| Formula | Space group | System | Functional | N↑ − N↓ in the atom's Voronoi cell [electrons] |
|---|---|---|---|---|
| alpha-Al2O3 | R-3c | C on Al's site next to F on O's site, charge +1, spin 1/2, about C1 symmetry, nucleus: F with 3 Al at 1.85 to 2.11 Å, part of the defect, 2.97 Å from the atom with the most spin | HSE06 hybrid DFT | 0.001 |